First-principles data

Task: estimate the MACE-MPA-0 (machine-learned potential) result for TlSbS3 [Pnma] (remark: without LO-TO splitting).
Answer: highest optical phonon frequency at Γ 276 1/cm

Q: What does LDA give for ordered Ge0.75Si0.25 [P-4m2] (-3% biaxial strain in the (100) plane, other dimensions held) (remark: without LO-TO splitting)?
A: The highest optical phonon frequency at Γ is 429 1/cm.